Computed values

Within r²SCAN, an O atom (bonded to 2 Ga and 2 Zn; 3.17 Å from the defect) at an O vacancy holding one H (charge -1; as H on metal; the missing O was bonded to 1 In and 3 Ga; nearest metals Ga at 2.0 Å, Ga at 2.2 Å, Ga at 2.5 Å, In at 2.5 Å and In at 2.9 Å) in a-InGaZnO4 (remark: such values missed their lab check; a learned potential made the glass; metals trap two of the electrons, and in HSE06 such forms are almost never as stable as charge +1) is found to have a ¹⁷O NMR quadrupolar coupling parameter C_Q of -4.16 MHz and an electric-field-gradient (EFG) asymmetry η of 0.48.